DFT results

compound  symmetry  theory  photon-energy span of the hyperbolic band [eV]  CIELAB chroma C*_ab  L* value  CIELAB a*  color coordinate b*  lowest principal plasma energy [eV]
AgInSn  #69  r²SCAN  0.00  2  91  0.00  2  6.95
SrGa2Al2  #139  r²SCAN  0.10  4  81  -4  -1  2.84
As3P  R3m  r²SCAN  0.00  3  70  0.00  -3  1.87
NiGe2  #64  r²SCAN  0.00  2  80  -2  0.00  3.82
AuCu3-type ThSn3  -  r2SCAN+rVV10  0.00  2  85  -1  2  7.44
NbPtSn  #216  r²SCAN  0.00  8  76  -1  -8  2.45
Nb6NiPd  Pm-3  r2SCAN+rVV10  0.00  1  86  1  -1  3.11
BaCu6As2  P4/mmm  r²SCAN  0.00  7  74  -3  7  3.62